orthorhombic Al1 O4 W1 [Cmmm, no. 65], under biaxial strain of -1% in the (001) plane | DFT (PBEsol) | density of states within about 0.2 eV of the Fermi level: 0.215 states/eV per atom | energy relative to the unstrained cell: 3.170 meV/atom | mean in-plane stress, positive in tension: -5.214 GPa
hexagonal In2 Ni3 Sn1 [P6/mmm, no. 191] | r2SCAN+SOC | density of states within about 0.2 eV of the Fermi level: 0.538 states/eV per atom
cubic In1 O1 Sr3 [Pm-3m, no. 221], under biaxial strain of +2% in the (001) plane | revTPSS | density of states within about 0.2 eV of the Fermi level: 0.865 states/eV per atom | energy relative to the unstrained cell: 1.337 meV/atom | mean in-plane stress, positive in tension: 0.604 GPa
V2Nb4C3 [P-3m1] | r2SCAN+SOC (remark: doubtful) | density of states within about 0.2 eV of the Fermi level: 0.397 states/eV per atom